{"formula": "CrGeO3", "sg": "#148", "xc": "MACE-MPA-0 (machine-learned potential)", "remark": "doubtful: it relaxed to a cell whose proportions differ from the given one's by over 8%", "V/N [Å³ per atom]": 14.9}
{"formula": "BiAlO3", "sg": "#148", "case": "biaxially strained by -1.2% in the (0001) plane", "xc": "r2SCAN+D4", "V/N [Å³ per atom]": 14.2}